First-principles data

At the HSE level, ordered Si1.5Ge1.5N4 [Cc] shows a theoretical VBM–CBM gap of 5.09 eV.